Ru-Ni-Ag compound Ru₂NiAg in Cmmm, point defect In_Ru, 1 in 18 / HSE (remark: doubtful: the cells may differ in a second way, such as a distortion that only some of them made, so their differences needn't come from the stated change) / average DOS within approximately ±0.4 eV of the Fermi level 0.706 states/eV per atom
Sc-Pt-Ag compound ScPt₂Ag in I4/mmm, neutral point defect Ag_Pt, 32-atom cell, from the pure elements / GGA-PBEsol / defect formation enthalpy ΔHf 0.90 eV
potassium titanium sulfide KTiS₂ in R3m / vdW-DF3-opt1 / average DOS within approximately ±0.4 eV of the Fermi level 0.653 states/eV per atom
magnesium copper manganese oxide MgCuMn₃O₈ in C2/m, point defect Bi_Mn (site 1 of 2), 1 in 6 / OFR2 (remark: doubtful: it includes the strain energy of another functional's geometry) / ΔE_sub 1.10 eV
Ta-Pd-Cu compound TaPd₆Cu₅, (010) slab, about 12 Å thick ({110} on the underlying tetragonal axes), with Ag for the outermost Cu / HSE / average DOS within approximately ±0.2 eV of the Fermi level 0.242 states/eV per atom
Ti-Mn-Fe-Pd compound Ti₄MnFe₂Pd in P4/mmm / GGA-PBEsol / average DOS within approximately ±0.4 eV of the Fermi level 0.627 states/eV per atom / ΔH_mix relative to Ti₄Mn₃Pd (P4/mmm) and Ti₄Fe₃Pd (P4/mmm) -27.86 meV per atom
Hg₂CdSe₂Te in Cmc2₁, (100) slab, 19.8 Å film / DFT-LDA / ionisation energy 5.30 eV
delafossite CuYO₂ in R-3m, point defect La_Y, 1 in 7 / PET-OMat-S (machine-learned potential) / ΔE_sub 0.46 eV
Cs2TaF2Br4 in C2/m / r2SCAN+rVV10+SOC / cell volume per atom 31.4 A^3/atom
Mg-Zn-Ga compound MgZnGa in C2/m, (001) slab, 14.8 Å film / DFT-LDA (remark: doubtful: it includes the strain energy of another functional's geometry) / surface energy γ 0.77 J/m2
indium gallium aluminum arsenide InGaAl₄As₆ in Cm, neutral point defect V_As (site 6 of 6), 36-atom cell / GGA-PBEsol / computed widest gap in the density of states around EF 0.512 eV / computed highest occupied to lowest unoccupied eigenvalue gap 0.000 eV
Ta-Mo compound Ta₂Mo₃ in R-3m / r²SCAN / unit cell dimension a 4.512 Å / c-axis length 14.02 Å
MgY2Rh4P3 in C222, As substituting for P (8-fold site), 1 in 9 / HSE / average DOS within approximately ±0.4 eV of the Fermi level 0.295 states/eV per atom
MgHg2STe2 in P1 / HSE / isotropic shear modulus μ (Hill approximation) 15.71 GPa / Hill Young's modulus EH 42.07 GPa / VRH Poisson's ratio 0.339 / polycrystalline longitudinal sound velocity 3.196 km/s / vt (polycrystal) 1.577 km/s / θD from elastic constants 167.4 K
Cr2As in P4/nmm, Mo substituting for Cr (9-fold site), 1 in 16 / PBEsol+DMFT / largest long-lived d-shell local moment in the paramagnetic state 3.627 μB / largest unscreened (instantaneous) d-shell local moment 3.859 μB
NbS₂Br₂ in C2/m, nanosheet, 1 layer / HSE06+BSE / binding energy of the lowest Q = 0 exciton 1.279 eV / excitation energy of the lowest-lying bright excitonic state 2.021 eV
SnCd₄GeO₈ in C2/m / HSE / unit cell dimension a 11.23 Å / b lattice parameter 6.360 Å / c-axis length 6.267 Å
rock-salt ZrN in Fm-3m, Li substituting for Zr, 3.7% Li / r²SCAN / unit cell dimension a 4.578 Å / doped-site bond distance d_avg, averaged over the 6 nearest neighbours 2.313 Å / per-atom volume change ΔV/V0 -0.526 %
FeBiO4 in Cmmm, neutral H interstitial, 24-atom cell / GGA-PBEsol / average DOS within approximately ±0.4 eV of the Fermi level 0.429 states/eV per atom / spin polarization around the Fermi energy -38.49 % / net spin magnetization integrated over the cell 10.04 μB / max. atomic spin moment ms 2.154 μB
Sc-Pt-Au compound Sc₄PtAu₃ in Pmmm, neutral point defect V_Sc (next to 8 Au), 32-atom cell / r²SCAN / average DOS within approximately ±0.4 eV of the Fermi level 0.637 states/eV per atom
BiTeS in C2/m, (110) surface, 8.2 Å film / GGA-PBEsol / surface energy γ 0.29 J/m2
Mg-Sn compound MgSn₅ in P-62m, (10-10) slab, 19.7 Å film / HSE (remark: doubtful: it includes the strain energy of another functional's geometry) / surface energy γ 0.33 J/m2
Sc2V2O7 in C2/m, (010) surface, 13.3 Å film / HISS / net magnetic moment μ 0.18 μB per atom
hafnium platinum sulfide Hf₃PtS₈ in C2/m / rVV10 / computed widest gap in the density of states around EF 0.950 eV / computed highest occupied to lowest unoccupied eigenvalue gap 0.950 eV